{"compound": "cubic AlHf27N27", "space_group": "F-43m", "system": "nonmagnetic calculation", "method": "r2SCAN meta-GGA", "crystallographic density Dx [g/cm^3]": 13.50, "atomization energy per atom [eV/atom]": 7.28, "DOS at EF [per eV per atom]": 0.281}
{"compound": "rhombohedral Ta14AuS2", "space_group": "R-3", "method": "r2SCAN meta-GGA", "crystallographic density Dx [g/cm^3]": 15.81, "energy above the lowest-energy combination of other phases [meV/atom]": 3, "atomization energy per atom [eV/atom]": 7.39, "DOS at EF [per eV per atom]": 0.68}
{"compound": "monoclinic PbGe3Se4", "space_group": "Pm", "method": "r²SCAN+rVV10", "crystallographic density Dx [g/cm^3]": 6.21, "energy above the lowest-energy combination of other phases [meV/atom]": 45, "atomization energy per atom [eV/atom]": 3.57}
{"compound": "monoclinic Sc6SeS5", "space_group": "C2/m", "method": "r2SCAN meta-GGA", "crystallographic density Dx [g/cm^3]": 3.88, "energy above the lowest-energy combination of other phases [meV/atom]": 31, "atomization energy per atom [eV/atom]": 5.51, "DOS at EF [per eV per atom]": 0.47}
{"compound": "orpiment (As2S3)", "space_group": "P21/c", "expt.": "density 3.43 g/cm³ (orpiment, 298 K); As2S3 (phase not stated): cohesive energy 3.32 eV per atom (heats of formation)", "method": "r²SCAN+rVV10", "crystallographic density Dx [g/cm^3]": 3.46, "energy above the lowest-energy combination of other phases [meV/atom]": -27, "atomization energy per atom [eV/atom]": 3.24}
{"compound": "rhombohedral CuMnCl3", "space_group": "R-3", "method": "r²SCAN+U+rVV10", "crystallographic density Dx [g/cm^3]": 3.58, "energy above the lowest-energy combination of other phases [meV/atom]": 18}
{"compound": "Cu24Al5", "space_group": "I-43m", "method": "r2SCAN meta-GGA", "crystallographic density Dx [g/cm^3]": 7.88, "energy above the lowest-energy combination of other phases [meV/atom]": 74, "atomization energy per atom [eV/atom]": 3.91, "DOS at EF [per eV per atom]": 0.33}
{"compound": "rhombohedral Sr3Sc(BO3)3", "space_group": "R-3", "method": "r2SCAN meta-GGA", "crystallographic density Dx [g/cm^3]": 4.13, "energy above the lowest-energy combination of other phases [meV/atom]": -22, "atomization energy per atom [eV/atom]": 6.53}